Calculations on lithium at the Σ5 (310)[001] symmetric tilt grain boundary in bcc molybdenum (0.78 nm² per solute atom) with PBEsol (remark: the same calculation in r2SCAN missed its lab check) yield an E_seg,min (from a bulk Mo substitutional site, negative if bound) of -0.26 eV. With RPBE//r2SCAN+rVV10, we obtain for the reaction AsH3(g) → AsH2* + H* (dissociative adsorption; AsH2 goes to the In atom and H to the P atom) at two bonded surface atoms (bare In and bare P) on clean (2×2)-reconstructed InP(111)A surface (1.80 nm² supercell) (remark: not checked against measurements) an E_ads before reaction (negative = bound) of 0.03 eV and a reaction energy relative to the separated reactants of -0.45 eV. With HSE06, we obtain for palladium diffusing interstitially in boron nitride in F-43m, #216 (path: the lowest for long-range travel, charge 0) (remark: not checked against measurements) a ΔP_min, lowest principal value of the transition-state elastic dipole tensor less the orientational average of the ground-state one (P > 0 for expansion) of -10.4 eV, an intermediate principal component of the activation elastic dipole, saddle point minus orientation-averaged ground state (positive if it expands the crystal) of -0.7 eV and a largest principal value of the saddle-point elastic dipole tensor relative to the orientationally averaged ground-state dipole tensor (positive for lattice expansion) of 11.1 eV. Calculations on the etch step (*N)2(*NH)SiF + HF(g) + HF(g) → (*N)(*NH)SiF2 + *NH + HF(g) (HF breaking the Si-N back bond (to *N), with a second HF as the proton's relay) on (0001)-oriented β-Si3N4 covered by OH and NH species at respective areal densities of 6.0 and 6.0 per nm² (cell area 1.50 nm²) with rev-vdW-DF2//r2SCAN+rVV10 (remark: not checked against measurements; the surface is metastable, as it has a lower form) yield an energy change on co-adsorbing the two unreacted molecules (negative means bound) of -1.06 eV. Calculations on a nitrogen–silicon defect pair (N_O–Si_Zr) in monoclinic zirconium dioxide in P21/c, #14 (charge +2, spin 1/2, on the O site with 3 Zr at a mean 2.09 Å, about C1 symmetry, nucleus: Zr with 6 O at 2.05 to 2.28 Å and 1 N at 2.24 Å, 2.24 Å from the atom with the most spin) with HSE06 (remark: the isotropic part is numerically unsure by about 3 MHz; the isotropic part lacks core polarization) yield a ⁹¹Zr principal hyperfine coupling constant of smallest magnitude of 5.63 MHz, an intermediate-magnitude principal value of the ⁹¹Zr hyperfine tensor of 5.93 MHz and a ⁹¹Zr hyperfine interaction tensor eigenvalue of greatest magnitude of 7.61 MHz. With r²SCAN, we obtain for an O atom (bonded to 1 In and 2 Ga; 2.78 Å from the defect) at an O vacancy holding two H (charge +2; as one H on metal and a hydroxyl; the missing O was bonded to 1 In, 1 Ga and 2 Zn; nearest metals Zn at 1.9 Å, Zn at 2.0 Å, Ga at 2.2 Å, In at 2.4 Å and Ga at 3.5 Å) in amorphous multicomponent oxide with In, Ga and Zn cations in a mole ratio of 1:4:1 (remark: such values missed their lab check; a learned potential made the glass; the structure isn't a minimum in HSE06) a nuclear quadrupole coupling constant C_Q of ¹⁷O of 5.73 MHz and an electric-field-gradient (EFG) asymmetry η of 0.21. Calculations on the reaction Ti(CH2)* → Ti* + CH2* on Si/Ti-terminated C54-TiSi2(131) (axes a < b < c) with rev-vdW-DF2 (remark: this method puts whole depositions too far uphill) yield a ΔEr (each adsorbed species calculated separately) of -0.07 eV. With rev-vdW-DF2, we obtain for adsorbed HI on Al3Sc(111) (mixed Al/Sc termination, I precoverage 6.0 nm⁻²) (supercell area of 1.16 nm²) an intra-adsorbate I–H bond length of 1.65 Å. Calculations on the reaction Si-O + H2 → Si-H + H-O of one molecule with one Si-O bond in amorphous SiO2 of ordinary density, built by bond switching (at one 1.64 Å bond picked for a low transition state, with the attacked Si bonded to 4 O, and the leaving O to 2 Si at an angle of 129° to the bond) with r2SCAN on r2SCAN+rVV10 geometries (remark: not checked against measurements; the glass is a bond-switching model) yield an encounter complex energy relative to the infinitely separated molecule and glass of -0.02 eV. Calculations on interstitial fluorine in amorphous gallium zinc oxide (Ga:Zn = 1:2) (mean over 8 sites with 3 Zn around the defect's anion) with HSE06 (remark: a learned potential made the glass; not checked against measurements; a lower hop is often missed; one hop doesn't show how mobile it is) yield a minimum F jump barrier, charge state -1 of 0.81 eV. With LAK on r2SCAN geometries, we obtain for an O atom (neighbours Ga at 1.83 Å (which has 4 O), Ga at 1.97 Å (4 O), Zn at 2.01 Å (4 O); H at 2.08 Å; 2.08 Å from the defect) at interstitial H (charge 0; as unbonded H; nearest metals Zn at 2.4 Å, Ga at 2.6 Å, Ga at 2.7 Å, Ga at 2.7 Å and Ga at 2.8 Å) in Ga-Zn-O in the amorphous phase (Ga:Zn at. ratio 5:1) (remark: a learned potential made the glass; this form is never the stable one in HSE06) a s-like net spin within the atom's PAW radius of 0.009 electrons and a p contribution to the atom's net spin in its projector augmented-wave (PAW) sphere of 0.114 electrons. With PBEsol on r2SCAN+rVV10 geometries, we obtain for a free-standing (100) film of 6 cation layers cut from antipolar orthorhombic (Pbca) HfO2 (indexed on a 10.0 × 5.2 × 5.0 Å cell, with 4 H2O taken up on each face per 26 Å² cell) (remark: the same calculation in r2SCAN+rVV10 missed its lab check; the bare film is only metastable) a binding energy per adsorbed H2O relative to the pristine film (negative for favorable binding) of -1.236 eV. Calculations on interstitially incorporated Ti in amorphous Si2N2O (averaged over the lowest-energy site in each cell) with r²SCAN (remark: not checked against measurements; a learned potential made the glass; the guest binds to a flaw of the glass in some cells) yield a transition level ε(2+/+) measured from the VBM of 0.82 eV and a transition level ε(+/0) measured from the VBM of 2.23 eV. Calculations on a lithium–lithium defect pair (Li_Ga–Li_Ga) in β-gallium(III) oxide in C2/m, #12 (charge -1, spin 1/2, on the Ga site with 4 O at a mean 1.84 Å and the Ga site with 4 O at a mean 1.84 Å, about C2 symmetry, nucleus: O with 2 Ga at 1.84 to 1.94 Å and 1 Li at 1.91 Å, with the most spin, mean of 2 alike) with HSE06 yield a principal component of A(¹⁷O) with the smallest absolute value of -10.4 MHz, an intermediate-magnitude principal value of the ¹⁷O hyperfine tensor of -11.7 MHz, a ¹⁷O principal hyperfine coupling constant (largest in magnitude) of -250 MHz and a core contribution to the ¹⁷O Fermi contact term of 67.9 MHz. With B3LYP-D4/C-PCM, we obtain for the HO2⁻-driven Si-O bond cleavage in water of the low-k OSG cluster model Si(CH3)(OH)2-OSi(OH)3, with HO2⁻ keeping its O-O bond (3 extra explicit H2O, [etchant] = 1 M, associative pathway) (remark: this method missed its lab check) a ΔG at 25 °C from the lower to the upper of the two points defining the ωB97M-V barrier of 85.5 kJ/mol. With r²SCAN, we obtain for an O atom (bonded to 1 In, 1 Ga and 2 Zn; 3.57 Å from the defect) at interstitial H (charge +1; as a hydroxyl; nearest metals Ga at 2.4 Å, Zn at 2.5 Å, In at 2.9 Å, Zn at 3.0 Å and Ga at 3.3 Å) in InGaZnO4 (amorphous, quench rate = 3 K/ps) (remark: not checked against measurements; a learned potential made the glass; without the cell's charged background, about 0.2 eV higher per unit of positive charge; with the core hole its sign may differ) a ΔEB(O 1s, initial state) with respect to the pristine-film O average of -0.01 eV and an initial-state O 1s core-level binding energy shift relative to the same atom in the defect-free structure of 0.11 eV. With transition-state theory on r2SCAN+rVV10, we obtain for the reaction GaCl3(g) + H* → GaCl2* + HCl(g) (exchange with a surface group; the two bonds swap partners) at a surface Ge atom on hydrogen-passivated germanium (111) surface (1.25 nm² supercell) (remark: not checked against measurements) a log10(rate/s⁻¹) per free site from the gas at 1 Torr, 300 °C of -2.4, a log10(rate/s⁻¹) per free site from the gas at 1 Torr, 400 °C of -1.7, a log10(rate/s⁻¹) per free site from the gas at 1 Torr, 500 °C of -1.1, a log10 k_ads→TS (k in s⁻¹) at 300 °C of 3.0, a log10 k_ads→TS (k in s⁻¹) at 400 °C of 4.5 and a log10 k_ads→TS (k in s⁻¹) at 500 °C of 5.6. With transition-state theory on RPBE with PBEsol's prefactor, we obtain for a single Ru adatom at an A step (with a square microfacet), with Mn in every third site of its edge, of Ru(0001) (remark: the same calculation in r2SCAN+rVV10 missed its lab check on barriers; the added element's arrangement is assumed) an edge-diffusion jump rate per path along the base of the step at 25 °C of 4.5e-10 s⁻¹, an edge-diffusion jump rate per path along the base of the step at 100 °C of 1.2e-05 s⁻¹, an edge-diffusion jump rate per path along the base of the step at 250 °C of 1.3 s⁻¹ and an edge-diffusion jump rate per path along the base of the step at 400 °C of 840 s⁻¹. With DD-PBE0 on HSE06 geometries, we obtain for an aluminum–lanthanum defect pair (Al_Hf–La_Zr) in ordered Hf0.5Zr0.5O2 in Pc, #7 (polar orthorhombic phase, Hf and Zr in alternate (001) planes, charge -1, spin 1/2, about C1 symmetry, nucleus: Hf with 7 O at 2.02 to 2.35 Å, 3.65 Å from the atom with the most spin) (remark: this charge is never the stable one) an integrated spin magnetization in the atom's Voronoi volume of -0.001 electrons. Calculations on the reaction HCOOH* → COOH* + H* on Rh(211) precovered with 1.7 (MeCp) per nm² (1.78 nm² cell) with RPBE//rev-vdW-DF2 (remark: the layer has a lower arrangement that the search missed; any barrier to entering the layer is left out; no saddle, as the path falls straight to the products) yield an E_max(proposed path) − E(gas-phase reactant) of -0.15 eV. With r²SCAN, we obtain for an O atom (bonded to 1 In and 2 Ga; 3.99 Å from the defect) at interstitial H (charge -1; as a hydroxyl; nearest metals Ga at 2.4 Å, Ga at 2.4 Å, In at 2.8 Å, Ga at 2.9 Å and Ga at 3.0 Å) in amorphous In-Ga-Zn oxide (In:Ga:Zn = 1:2:1) (remark: not checked against measurements; a learned potential made the glass; it may ionize in a larger cell; metals trap two of the electrons, and in HSE06 such forms are almost never as stable as charge +1; includes a lasting rearrangement of the glass; without the cell's charged background, about 0.2 eV higher per unit of positive charge; with the core hole its sign may differ) a ΔEB(O 1s, initial state) with respect to the pristine-film O average of -0.23 eV and an initial-state O 1s core-level binding energy shift relative to the same atom in the defect-free structure of 0.07 eV. Calculations on a sulfur–tellurium defect pair (S_Si–Te_Si) in diamond cubic silicon (charge-state-specific ground-state geometry) with r²SCAN yield an Ω_rel for q = +1 with EF at the valence-band maximum of 12.4 Å3, a relaxation volume in charge state +1 with the Fermi level at the conduction band minimum of 9.6 Å3, a rate of change of the formation energy with equibiaxial tensile strain in (001), charge +1, Fermi level at the top of the valence band of -95 meV/%, a rate of change of the formation energy with uniaxial-stress tensile strain along [110], q = +1, Fermi energy at the valence band edge, lowest value over orientations of -77 meV/% and a strain coefficient of the formation energy (tension positive) for uniaxial loading along [110] with free lateral relaxation, most positive over orientations, charge +1, Fermi level at EV of -11 meV/%. With PBE0-D3(BJ)//ωB97X-D3(BJ), we obtain for the gas-phase dissociation MnEt(CO)5 → MnEt(CO)4 + CO (remark: not checked against measurements) a bond dissociation energy at 0 K of 1.05 eV. Calculations on Hf-doped α-Ga2O3 (R-3c) with 6.25% of the Ga sites substituted (2.6×10²¹ cm⁻³) (periodic dopants in charge state q = 0, undoped lattice parameters from r2SCAN, w/o SOC) with r²SCAN (remark: not checked against measurements) yield an EV(doped) − EV(undoped) with the host cores aligned of -0.132 eV, a VBM spectral weight of 93 %, a Hf contribution to the valence band maximum of 0.3 %, a shift of the conduction band minimum on doping, referenced to the host atomic cores of 0.102 eV, a remaining spectral weight at the bottom of the conduction band of 96 % and a Hf character at the bottom of the conduction band of 1.3 %.